Computed values

According to ωB97M-V/SMD//B3LYP-D4 with no outer waters, [ZrCl₂(OH)₃(H₂O)]⁻ in aqueous solution (singlet octahedral complex) has a minimum Zr–Cl Wiberg bond order of 0.55, a maximum Zr–Cl Wiberg bond index of 0.56, a lowest Wiberg index between zirconium and a hydroxo ligand of 0.80, a largest Zr–O(hydroxo) Wiberg bond index of 0.86 and a Wiberg bond index between zirconium and the aqua ligand of 0.27.